Calculated properties

We ran r2SCAN on monoclinic ScYO2Se (P21/m) and found that its mean Bader basin volume (Y) is 13.4 Å³, its mean Bader basin volume (Sc) is 9.8 Å³, its mean Bader basin volume (O) is 13.5 Å³ and its mean Bader basin volume (Se) is 36.0 Å³. When monoclinic In2Ag2TeS3 (C2) is calculated with r²SCAN+rVV10, the mean Bader basin volume (Ag) is 23.0 Å³, the mean Bader basin volume (In) is 20.2 Å³, the mean Bader basin volume (Te) is 39.5 Å³ and the mean Bader basin volume (S) is 28.1 Å³. When SrNiRuP2 (I-4m2) is calculated with r2SCAN, the mean Bader basin volume (Sr) is 18.5 Å³, the mean Bader basin volume (Ni) is 12.1 Å³, the mean Bader basin volume (Ru) is 16.9 Å³ and the mean Bader basin volume (P) is 20.6 Å³. When monoclinic AcCs5O4 (C2/m) is calculated with r²SCAN+rVV10, the mean Bader basin volume (Cs) is 37.1 Å³, the mean Bader basin volume (Ac) is 22.8 Å³ and the mean Bader basin volume (O) is 17.5 Å³. When tetragonal PtNiLaSb2 (P4/nmm) is calculated with r2SCAN, the mean Bader basin volume (La) is 22.2 Å³, the mean Bader basin volume (Ni) is 15.4 Å³, the mean Bader basin volume (Pt) is 22.9 Å³ and the mean Bader basin volume (Sb) is 23.4 Å³. When orthorhombic Cu2GeS3 (Cmc21) is calculated with r2SCAN, the mean Bader basin volume (Cu) is 13.6 Å³, the mean Bader basin volume (Ge) is 13.6 Å³ and the mean Bader basin volume (S) is 23.0 Å³. When monoclinic GaAgP2O7 (P21/c) is calculated with r2SCAN, the mean Bader basin volume (Ag) is 21.2 Å³, the mean Bader basin volume (Ga) is 6.7 Å³, the mean Bader basin volume (P) is 2.8 Å³ and the mean Bader basin volume (O) is 14.1 Å³. We ran r²SCAN+rVV10 on orthorhombic FeBiBa2S5 (Pnma) and found that its mean Bader basin volume (Ba) is 26.4 Å³, its mean Bader basin volume (Bi) is 23.3 Å³, its mean Bader basin volume (Fe) is 11.3 Å³ and its mean Bader basin volume (S) is 30.0 Å³. When InZr4Te8 (R-3m) is calculated with r²SCAN+rVV10, the mean Bader basin volume (In) is 24.2 Å³, the mean Bader basin volume (Zr) is 15.3 Å³ and the mean Bader basin volume (Te) is 42.1 Å³. We ran r2SCAN on rhombohedral Co10Mn4CrSi5 (R-3m) and found that its mean Bader basin volume (Cr) is 9.2 Å³, its mean Bader basin volume (Mn) is 9.5 Å³, its mean Bader basin volume (Co) is 11.2 Å³ and its mean Bader basin volume (Si) is 11.7 Å³. When Sr3Al3TaSi2O14 (P321) is calculated with r2SCAN, the mean Bader basin volume (Sr) is 17.0 Å³, the mean Bader basin volume (Al) is 3.5 Å³, the mean Bader basin volume (Ta) is 8.8 Å³, the mean Bader basin volume (Si) is 2.8 Å³ and the mean Bader basin volume (O) is 15.6 Å³. We ran r2SCAN on Nb10Ga6C (P-31m) and found that its mean Bader basin volume (Nb) is 15.6 Å³, its mean Bader basin volume (Ga) is 17.6 Å³ and its mean Bader basin volume (C) is 11.9 Å³. When rhombohedral Ga4Zn3 (R-3) is calculated with r2SCAN, the mean Bader basin volume (Zn) is 15.6 Å³ and the mean Bader basin volume (Ga) is 17.7 Å³. When tetragonal IrCrSbO6 (P42nm) is calculated with r²SCAN+U, the mean Bader basin volume (Cr) is 7.6 Å³, the mean Bader basin volume (Ir) is 12.1 Å³, the mean Bader basin volume (Sb) is 9.2 Å³ and the mean Bader basin volume (O) is 11.4 Å³. When hexagonal Zn2Ni3Sr (P6/mmm) is calculated with r2SCAN, the mean Bader basin volume (Sr) is 17.2 Å³, the mean Bader basin volume (Ni) is 15.7 Å³ and the mean Bader basin volume (Zn) is 13.9 Å³. When monoclinic C10H10Cl4N4Zn (C2/c) is calculated with r²SCAN+rVV10, the mean Bader basin volume (Zn) is 11.4 Å³, the mean Bader basin volume (C) is 9.6 Å³, the mean Bader basin volume (N) is 15.4 Å³, the mean Bader basin volume (H) is 5.2 Å³ and the mean Bader basin volume (Cl) is 30.4 Å³. When monoclinic ZnZr2Si (P21/m) is calculated with r2SCAN, the mean Bader basin volume (Zr) is 15.9 Å³, the mean Bader basin volume (Zn) is 19.4 Å³ and the mean Bader basin volume (Si) is 22.4 Å³. When tetragonal ZnCoLa2C (P4/mmm) is calculated with r2SCAN, the mean Bader basin volume (La) is 23.4 Å³, the mean Bader basin volume (Co) is 18.2 Å³, the mean Bader basin volume (Zn) is 27.2 Å³ and the mean Bader basin volume (C) is 13.8 Å³. We ran r2SCAN on MgAu10 (C2/m) and found that its mean Bader basin volume (Mg) is 5.5 Å³ and its mean Bader basin volume (Au) is 18.6 Å³. We ran r2SCAN on tetragonal Ni2CoScC (P4/mmm) and found that its mean Bader basin volume (Sc) is 10.0 Å³, its mean Bader basin volume (Co) is 12.6 Å³, its mean Bader basin volume (Ni) is 12.7 Å³ and its mean Bader basin volume (C) is 8.7 Å³. When rhombohedral BeB12C2 (R-3m) is calculated with r2SCAN, the mean Bader basin volume (Be) is 2.0 Å³, the mean Bader basin volume (B) is 6.7 Å³ and the mean Bader basin volume (C) is 14.7 Å³. When cubic Pt3U3Sb4 (I-43d) is calculated with r2SCAN, the mean Bader basin volume (U) is 21.1 Å³, the mean Bader basin volume (Pt) is 23.0 Å³ and the mean Bader basin volume (Sb) is 25.4 Å³. When orthorhombic Mo2ErKO8 (Pbcn) is calculated with r2SCAN, the mean Bader basin volume (K) is 20.6 Å³, the mean Bader basin volume (Er) is 12.2 Å³, the mean Bader basin volume (Mo) is 9.9 Å³ and the mean Bader basin volume (O) is 15.6 Å³. We ran r²SCAN+rVV10 on In5As3Se3 (Pmm2) and found that its mean Bader basin volume (In) is 22.5 Å³, its mean Bader basin volume (As) is 32.3 Å³ and its mean Bader basin volume (Se) is 36.7 Å³. When SnHBr3 (P21/c) is calculated with r²SCAN+rVV10, the mean Bader basin volume (Sn) is 25.2 Å³, the mean Bader basin volume (H) is 5.3 Å³ and the mean Bader basin volume (Br) is 37.7 Å³. When monoclinic Fe5Si3O12 (Cc) is calculated with r²SCAN+U, the mean Bader basin volume (Fe) is 8.8 Å³, the mean Bader basin volume (Si) is 2.8 Å³ and the mean Bader basin volume (O) is 12.5 Å³. We ran r2SCAN on cubic GaMoCo2 (Fm-3m) and found that its mean Bader basin volume (Co) is 11.9 Å³, its mean Bader basin volume (Mo) is 14.2 Å³ and its mean Bader basin volume (Ga) is 12.2 Å³. When monoclinic C2H6ClCuSe (P21/c) is calculated with r²SCAN+rVV10, the mean Bader basin volume (Cu) is 14.7 Å³, the mean Bader basin volume (C) is 11.1 Å³, the mean Bader basin volume (H) is 6.2 Å³, the mean Bader basin volume (Se) is 22.1 Å³ and the mean Bader basin volume (Cl) is 31.4 Å³. We ran r²SCAN+rVV10 on monoclinic PmLaTl2S4 (P2/m) and found that its mean Bader basin volume (Tl) is 30.8 Å³, its mean Bader basin volume (La) is 21.1 Å³, its mean Bader basin volume (Pm) is 18.7 Å³ and its mean Bader basin volume (S) is 30.7 Å³. When monoclinic YbEuI4 (P2/m) is calculated with r²SCAN+rVV10, the mean Bader basin volume (Eu) is 21.9 Å³, the mean Bader basin volume (Yb) is 18.1 Å³ and the mean Bader basin volume (I) is 51.4 Å³. When triclinic C12H18Cl2N2O2 (P-1) is calculated with r²SCAN+rVV10, the mean Bader basin volume (C) is 10.2 Å³, the mean Bader basin volume (H) is 4.8 Å³, the mean Bader basin volume (O) is 20.0 Å³, the mean Bader basin volume (N) is 10.3 Å³ and the mean Bader basin volume (Cl) is 32.8 Å³. We ran r²SCAN+U on trigonal PuCaNaCl6 (P-31c) and found that its mean Bader basin volume (Na) is 10.2 Å³, its mean Bader basin volume (Ca) is 13.2 Å³, its mean Bader basin volume (Pu) is 20.5 Å³ and its mean Bader basin volume (Cl) is 35.5 Å³.